Calculated properties

[r²SCAN+rVV10] C16H4F8S4 (P21/c, no. 14): electrons per atom (filled shells, F 2p) = 4.9, band centre from the valence band top (filled shells, F 2p) = -8.29 eV
[r2SCAN] ReCsOF6 (P21/c, no. 14): electrons per atom (filled shells, F 2p) = 5.5, band centre from the valence band top (filled shells, F 2p) = -2.22 eV
[r2SCAN] MnCuTlS3 (P21/m, no. 11): electrons per atom (filled shells, Tl 6s) = 1.9, band centre from the Fermi level (filled shells, Tl 6s) = -4.88 eV, electrons per atom (filled shells, Tl 6p) = 0.9, electrons per atom (filled shells, Cu 3d) = 9.6, band centre from the Fermi level (filled shells, Cu 3d) = -2.60 eV, electrons per atom (filled shells, Mn 3d) = 5.3
[r²SCAN+rVV10] KCa2Cd2Sb3 (Pnma): electrons per atom (filled shells, K 3p) = 6.0, band centre from the valence band top (filled shells, K 3p) = -15.02 eV, electrons per atom (filled shells, Cd 4d) = 10, band centre from the valence band top (filled shells, Cd 4d) = -9.24 eV, electrons per atom (filled shells, Sb 5s) = 1.8, band centre from the valence band top (filled shells, Sb 5s) = -9.15 eV
[r2SCAN] GdPS (Pnma, no. 62): electrons per atom (filled shells, Gd 5d) = 1.9, electrons per atom (filled shells, Gd 4f) = 7.1, band centre from the valence band top (filled shells, Gd 4f) = -4.79 eV, electrons per atom (filled shells, P 3p) = 3.5, electrons per atom (filled shells, S 3p) = 4.6, band centre from the valence band top (filled shells, S 3p) = -2.76 eV
[r²SCAN+rVV10] C12H12Br3N2Sb (P-1, no. 2): electrons per atom (filled shells, N 2p) = 3.5, band centre from the valence band top (filled shells, N 2p) = -5.25 eV, electrons per atom (filled shells, H 1s) = 0.7, band centre from the valence band top (filled shells, H 1s) = -6.06 eV, electrons per atom (filled shells, C 2p) = 2.8, band centre from the valence band top (filled shells, C 2p) = -5.32 eV
[r²SCAN+U] CrFe2O5 (Cmcm, no. 63): electrons per atom (filled shells, Fe 3d) = 5.6, band centre from the valence band top (filled shells, Fe 3d) = -5.69 eV, electrons per atom (filled shells, Cr 3d) = 3.9, band centre from the valence band top (filled shells, Cr 3d) = -3.16 eV, electrons per atom (filled shells, O 2p) = 5.1, band centre from the valence band top (filled shells, O 2p) = -3.20 eV
[r²SCAN+rVV10] In2CaTe4 (I422, no. 97): electrons per atom (filled shells, In 5s) = 1.1, band centre from the valence band top (filled shells, In 5s) = -5.70 eV, electrons per atom (filled shells, In 5p) = 1.8, electrons per atom (filled shells, Te 5s) = 1.8, band centre from the valence band top (filled shells, Te 5s) = -10.49 eV, electrons per atom (filled shells, Te 5p) = 4.6